Computed values

compound & space group & system & theory & result & measured \\
\hline
(111)-oriented fluorite-type Sn2Pt surface & - & - & DFT-r2SCAN & surface formation energy 0.56 J m-2 & - \\
CaScPt2 & P4/mmm & - & DFT-r2SCAN & mass per unit volume 10.23 g cm⁻³; energy above the convex hull of competing phases -1 meV/atom; E_coh per atom 5.52 eV per atom; D(E_F) 0.44 per eV per atom & - \\
corundum-type vanadium sesquioxide & - & - & harmonic phonons in HSE06 (with PBEsol+U's Born charges) & 1D u_rms (V, 298 K, HSE06) 0.057 Å; average vibrational frequency of V (HSE06) 291 1/cm & - \\
Nb10Sr3Ba2O30 & P1, #1 & - & DFT-r2SCAN & magnetization M 0.00 μB/atom & - \\
NiPdSn2 & P21/m & - & DFT-r2SCAN & enthalpy of formation -0.32 eV per atom & - \\
MgTb2S4 & I-42d, #122 & - & DFT-r2SCAN & enthalpy of formation -2.12 eV per atom & - \\
Y4AsTe3 & Cmmm, #65 & gap: HSE06 & PBEsol, with independent particles & thickness for OD 3 at 193 nm 51 nm; film refractive index at 193 nm 1.60; optical constant k of the film at 193 nm 2.13 & - \\
Sn2Mg2As3P & C2, #5 & - & ensemble Monte Carlo (on r2SCAN's valleys corrected by HSE06) & mean electron velocity over the first 50 nm of travel (E = 100 kV/cm) 3.73 10⁷ cm/s; electron drift velocity v_d at E = 100 kV/cm 0.62 10⁷ cm/s & - \\
Sr2La2O5 & Cmce & temperature: 300, carriers: electrons, doping: 19 & r2SCAN's bands with HSE06's correction to the gap (with spin-orbit coupling) & calculated E_gap with SO coupling 4.92 eV & - \\
VZn2BiO6 & Pnma, #62 & - & r2SCAN+rVV10 & modulus of elasticity in shear 39 GPa; Young's modulus (Y) 104 GPa & - \\
Ta2SbO6F & Imma, #74 & - & DFT-r2SCAN & magnetization M 0.00 μB/atom & - \\
KGeIO6 & P312 & - & HSE06, of the electrons alone, at long wavelengths & birefringence magnitude 0.229; refr. index 1.663 & - \\
Ti2O9P2 & C2/m, #12 & - & DFT-r2SCAN & calculated electronic band gap 3.04 eV & - \\
double perovskite barium manganese tungstate & - & - & r2SCAN+U & V/N 13.9 Å3/atom & - \\
ilmenite-type MnMgO3 & - & - & r2SCAN+U & calculated electronic band gap 2.60 eV & - \\
Ni5Pd4 & I4/mmm & - & DFT-PBEsol & average phonon-limited current spin polarization 83 %; largest phonon-limited transport spin polarisation along any direction 83 %; absolute value of the average spin polarisation of the phonon-limited current 83 %; phonon-limited resistivity along the most conductive direction at room temperature 2.50 μΩ·cm & - \\
Bi12ZnO20 & I23 & - & DFT-r2SCAN & V/N 15.6 Å3/atom & - \\
(10-12)-oriented RbScS2O8 surface & P-3m1, #164 & - & r2SCAN+rVV10 & surface formation energy 0.45 J m-2 & - \\
CoY4Ge8 & Cm, #8 & - & DFT-r2SCAN & V/N 20.1 Å3/atom & - \\
LiGeSbTe3 & P3m1, #156 & - & DFT-HSE06 & calculated direct band gap 1.25 eV & - \\
TiAl4O8 & C2/m, #12 & - & Boltzmann equation in r2SCAN & relative coherence contribution to the lattice thermal conductivity at room temperature (BTE, r2SCAN) 4.00 %; ratio of maximum to minimum directional lattice thermal conductivity at room temperature from the Boltzmann transport equation with the r2SCAN functional 2.84; lattice contribution to the thermal conductivity along the least conducting axis at room temperature, calculated by solving the BTE with the r²SCAN functional 10.75 W/m·K; average relative linewidth ⟨Γ/ω⟩ at room temperature from the r2SCAN phonon Boltzmann equation 1.40 %; average lattice thermal conductivity at room temperature (r2SCAN) 18.78 W/m·K & - \\
beta-Al2TiO5 & Cmcm & temperature: 300 & Boltzmann equation in the hybrid HSE06 & average lattice thermal conductivity at room temperature from the Boltzmann transport equation (HSE06) 11.43 W/m·K; LTC in the most thermally resistive direction at room temperature from the phonon Boltzmann equation at the HSE06 level 10.35 W/m·K; average fractional linewidth Γ/ω at room temperature from the HSE06 phonon BTE 2.79 %; fractional contribution of the wave-like channel to κ_ph at room temperature (BTE, HSE06 force constants) 7.72 % & thermal conductivity 2 W/(m K) (tialite, ceramic, sintered at 1500 C, density only 2.9-3.0 g/cm3) \\
LaBaO & P4/nmm, #129 & - & r2SCAN+rVV10 & mass per unit volume 4.21 g cm⁻³; energy above the convex hull of competing phases 52 meV/atom; E_coh per atom 5.14 eV per atom; D(E_F) 0.62 per eV per atom & - \\
ZrNbFe4 & F-43m & (311) surface & DFT-r2SCAN & surface formation energy 2.52 J m-2 & - \\
CuPt-ordered GaInP2 & R3m, #160 & - & r2SCAN+rVV10 & lattice thermal conductivity along the a axis at room temperature from the Boltzmann transport equation with r2SCAN 46.28 W/m·K; lattice thermal conductivity along the b axis at room temperature (BTE, r2SCAN) 46.28 W/m·K; lattice thermal conductivity along the c axis at room temperature (BTE, r2SCAN) 41.60 W/m·K; thermal-conductivity-weighted median phonon mean free path at room temperature from r2SCAN BTE calculations 313.0 nm; mean κ_lat at room temperature with no phonon–isotope scattering (r2SCAN phonon BTE) 45.94 W/m·K; 4-phonon to total scattering rate ratio for heat-carrying modes (phonon BTE, r2SCAN, 300 K) 21.8 % & - \\
Cu2Sb-type manganese aluminum germanide & - & double counting: fixed, kelvin: 600, wavelength: 633 & r2SCAN+DMFT at 600 K with a fixed double counting, paramagnetic, from the conductivity under 0.5 eV & effective plasma frequency ω_p from the DMFT optical spectral weight below 0.5 eV 2.75 eV & - \\
sinnerite (Cu6As4S9) & - & - & an optimally tuned hybrid with spin-orbit coupling & calculated electronic band gap 1.05 eV & - \\
Pd2AsSe & P-6m2, #187 & - & r2SCAN+rVV10 & V/N 17.8 Å3/atom & - \\
Mg2Zn17 & R-3m & - & r2SCAN, from the optical spectrum & Drude plasma energy ħω_p 6.19 eV & - \\
(001)-oriented Co6Mn5Si surface & Immm, #71 & - & DFT-r2SCAN & surface formation energy 2.33 J m-2 & - \\
La3Mn4Sn4 & Immm & u: 6.0, j: 0.45, double counting: fixed, bands: r2scan, kelvin: 600 & r2SCAN+DMFT at 600 K with U = 6 eV, J = 0.45 eV and a fixed double counting & resistivity change with the assumed scattering rate scaled by 0.1 2 %; DMFT-calculated S²/ρ in the PM phase at 600 K 0.6 μW/(cm K²); electronic thermal conductivity κ_e in the paramagnetic state at 600 K from DMFT 5.0 W/m·K & - \\
B2 nickel monosilicide & - & - & DFT-r2SCAN & enthalpy of formation -0.23 eV per atom & NiSi (Pnma): formation enthalpy -89.6 kJ/mol (298 K) \\